Computed values

[transition-state theory on r²SCAN+rVV10 with RPBE's prefactor] single Ru adatom on the Co_0.75Pd_0.25 top layer of Co(0001) (remark: not checked against measurements; the added element's arrangement is assumed): k_hop per path along the easiest direction (T = 25 °C) = 0.54 s⁻¹, k_hop per path along the easiest direction (T = 100 °C) = 220 s⁻¹, k_hop per path along the easiest direction (T = 250 °C) = 220000 s⁻¹, k_hop per path along the easiest direction (T = 400 °C) = 9.8e+06 s⁻¹
[transition-state theory on r²SCAN+rVV10 with rev-vdW-DF2's prefactor] single Ag adatom on unpassivated Ti-terminated TiN(111) (remark: this method missed its lab check on barriers; the program warned about an electronic state; the slab's magnetism may be an artefact; only a scale, as the barrier is under 3 kT): k_hop per path along the easiest direction (T = 25 °C) = 5.8e+10 s⁻¹, k_hop per path along the easiest direction (T = 100 °C) = 1e+11 s⁻¹, k_hop per path along the easiest direction (T = 250 °C) = 2e+11 s⁻¹, k_hop per path along the easiest direction (T = 400 °C) = 2.9e+11 s⁻¹
[transition-state theory on PBEsol with r²SCAN+rVV10's prefactor] single Al adatom on the Ru(0001) surface (remark: the same calculation in r2SCAN+rVV10 missed its lab check on barriers): k_hop per path along the easiest direction (T = 25 °C) = 3.5e+09 s⁻¹, k_hop per path along the easiest direction (T = 100 °C) = 1.4e+10 s⁻¹, k_hop per path along the easiest direction (T = 250 °C) = 7.1e+10 s⁻¹, k_hop per path along the easiest direction (T = 400 °C) = 1.7e+11 s⁻¹
[transition-state theory on RPBE with r²SCAN+rVV10's prefactor] isolated Ru adatom on strained Ta(110) (in-plane εxx = εyy = −1.5%) (remark: not checked against measurements): k_hop per path along the easiest direction (T = 25 °C) = 47 s⁻¹, k_hop per path along the easiest direction (T = 100 °C) = 6300 s⁻¹, k_hop per path along the easiest direction (T = 250 °C) = 1.6e+06 s⁻¹, k_hop per path along the easiest direction (T = 400 °C) = 3.6e+07 s⁻¹
[transition-state theory on RPBE with r²SCAN+rVV10's prefactor] a single W adatom on one layer of pseudomorphic Pd on W(110) (remark: not checked against measurements; the added element's arrangement is assumed): k_hop per path along the easiest direction (T = 25 °C) = 29 s⁻¹, k_hop per path along the easiest direction (T = 100 °C) = 5300 s⁻¹, k_hop per path along the easiest direction (T = 250 °C) = 2e+06 s⁻¹, k_hop per path along the easiest direction (T = 400 °C) = 5.5e+07 s⁻¹
[transition-state theory on RPBE with rev-vdW-DF2's prefactor] adsorbed Mn monomer on clean W2N(001) in the tetragonal β-Mo2N-type phase (remark: the same calculation in r2SCAN+rVV10 missed its lab check on barriers; the adatom is metastable, as it's lower once it enters or rearranges the surface; the surface is metastable, as it has a lower form): k_hop per path along the easiest direction (T = 25 °C) = 1000 s⁻¹, k_hop per path along the easiest direction (T = 100 °C) = 82000 s⁻¹, k_hop per path along the easiest direction (T = 250 °C) = 1.3e+07 s⁻¹, k_hop per path along the easiest direction (T = 400 °C) = 2.1e+08 s⁻¹
[transition-state theory on PBEsol with r²SCAN+rVV10's prefactor] a single W adatom on Cu(111) under 3% of biaxial tension (remark: not checked against measurements; only a scale, as the barrier is under 3 kT): k_hop per path along the easiest direction (T = 25 °C) = 5.4e+11 s⁻¹, k_hop per path along the easiest direction (T = 100 °C) = 6.7e+11 s⁻¹, k_hop per path along the easiest direction (T = 250 °C) = 8.4e+11 s⁻¹, k_hop per path along the easiest direction (T = 400 °C) = 9.5e+11 s⁻¹
[transition-state theory on r²SCAN+rVV10] single Mo adatom on the Al(110) surface (remark: this method missed its lab check on barriers; the adatom is metastable, as it's lower once it enters or rearranges the surface; the prefactor is assumed, and may be tenfold off; only a scale, as the barrier is under 3 kT): k_hop per path along the easiest direction (T = 250 °C) = 2.5e+11 s⁻¹, k_hop per path along the easiest direction (T = 400 °C) = 4.8e+11 s⁻¹
[transition-state theory on PBEsol with r²SCAN+rVV10's prefactor] single Cu adatom on the Mo_0.75Ni_0.25 top layer of Mo(110) (remark: not checked against measurements; the added element's arrangement is assumed): k_hop per path along the easiest direction (T = 25 °C) = 1500 s⁻¹, k_hop per path along the easiest direction (T = 100 °C) = 110000 s⁻¹, k_hop per path along the easiest direction (T = 250 °C) = 1.5e+07 s⁻¹, k_hop per path along the easiest direction (T = 400 °C) = 2.2e+08 s⁻¹
[transition-state theory on r²SCAN+rVV10] single Al adatom on the Ag(111) surface (remark: this method missed its lab check on barriers; only a scale, as the barrier is under 3 kT): k_hop per path along the easiest direction (T = 25 °C) = 2e+11 s⁻¹, k_hop per path along the easiest direction (T = 100 °C) = 3.4e+11 s⁻¹, k_hop per path along the easiest direction (T = 250 °C) = 6e+11 s⁻¹, k_hop per path along the easiest direction (T = 400 °C) = 8.3e+11 s⁻¹
[transition-state theory on PBEsol] Pd adatom on Pd(111) (remark: the same calculation in r2SCAN+rVV10 missed its lab check on barriers; only a scale, as the barrier is under 3 kT): k_hop per path along the easiest direction (T = 400 °C) = 1.8e+11 s⁻¹
[transition-state theory on HSE06//r²SCAN+rVV10 with r²SCAN+rVV10's prefactor] isolated Cu adatom on Cl-covered Si(111) (Cl bound 1:1 to the top-layer Si atoms) (remark: the same calculation in r2SCAN+rVV10 missed its lab check on barriers; the program warned about an electronic state; may depend on the cell and k-mesh; only a scale, as the barrier is under 3 kT): k_hop per path along the easiest direction (T = 400 °C) = 1.2e+11 s⁻¹
[transition-state theory on PBEsol] single Ru adatom on a 1-ML pseudomorphic Co overlayer on Rh(111) (remark: not checked against measurements; it's partly embedded in the top layer; functionals disagree on its spin; the added element's arrangement is assumed; the prefactor is assumed, and may be tenfold off): k_hop per path along the easiest direction (T = 25 °C) = 25000 s⁻¹, k_hop per path along the easiest direction (T = 100 °C) = 1.5e+06 s⁻¹, k_hop per path along the easiest direction (T = 250 °C) = 1.8e+08 s⁻¹, k_hop per path along the easiest direction (T = 400 °C) = 2.7e+09 s⁻¹
[transition-state theory on RPBE with r²SCAN+rVV10's prefactor] a single C adatom on Ir(111) (remark: the same calculation in r2SCAN+rVV10 missed its lab check on barriers): k_hop per path along the easiest direction (T = 25 °C) = 12 s⁻¹, k_hop per path along the easiest direction (T = 100 °C) = 3000 s⁻¹, k_hop per path along the easiest direction (T = 250 °C) = 1.7e+06 s⁻¹, k_hop per path along the easiest direction (T = 400 °C) = 5.7e+07 s⁻¹
[transition-state theory on r²SCAN+rVV10] single Co adatom on the Au(111) surface (remark: this method missed its lab check on barriers; only a scale, as the barrier is under 3 kT): k_hop per path along the easiest direction (T = 250 °C) = 3.1e+11 s⁻¹, k_hop per path along the easiest direction (T = 400 °C) = 5.1e+11 s⁻¹
[transition-state theory on HSE06//r²SCAN+rVV10 with r²SCAN+rVV10's prefactor] isolated Ru adatom on the bare GaN(10-10) surface (remark: the same calculation in r2SCAN+rVV10 missed its lab check on barriers): k_hop per path along the easiest direction (T = 25 °C) = 5.5e+10 s⁻¹
[transition-state theory on PBEsol with r²SCAN+rVV10's prefactor] single F adatom on a WSe2 monolayer (remark: the same calculation in r2SCAN+rVV10 missed its lab check on barriers; only a scale, as the barrier is under 3 kT): k_hop per path along the easiest direction (T = 100 °C) = 2.8e+11 s⁻¹, k_hop per path along the easiest direction (T = 250 °C) = 6.3e+11 s⁻¹, k_hop per path along the easiest direction (T = 400 °C) = 9.8e+11 s⁻¹
[transition-state theory on PBEsol with r²SCAN+rVV10's prefactor] single Ru adatom on the Pt(100) surface (remark: the same calculation in r2SCAN+rVV10 missed its lab check on barriers): k_hop per path along the easiest direction (T = 25 °C) = 1.5e-10 s⁻¹, k_hop per path along the easiest direction (T = 100 °C) = 4.5e-06 s⁻¹, k_hop per path along the easiest direction (T = 250 °C) = 0.59 s⁻¹, k_hop per path along the easiest direction (T = 400 °C) = 410 s⁻¹
[transition-state theory on RPBE with rev-vdW-DF2's prefactor] one Co adatom on pristine θ-TaN(0001) with Ta termination (remark: the same calculation in r2SCAN+rVV10 missed its lab check on barriers; functionals disagree on its spin): k_hop per path along the easiest direction (T = 25 °C) = 2.5e+08 s⁻¹, k_hop per path along the easiest direction (T = 100 °C) = 1.7e+09 s⁻¹, k_hop per path along the easiest direction (T = 250 °C) = 1.6e+10 s⁻¹, k_hop per path along the easiest direction (T = 400 °C) = 5.3e+10 s⁻¹
[transition-state theory on RPBE with r²SCAN+rVV10's prefactor] single Mo adatom on the Mg(0001) surface (remark: the same calculation in r2SCAN+rVV10 missed its lab check on barriers; only a scale, as the barrier is under 3 kT): k_hop per path along the easiest direction (T = 25 °C) = 3e+11 s⁻¹, k_hop per path along the easiest direction (T = 100 °C) = 3.9e+11 s⁻¹, k_hop per path along the easiest direction (T = 250 °C) = 5.2e+11 s⁻¹, k_hop per path along the easiest direction (T = 400 °C) = 6.1e+11 s⁻¹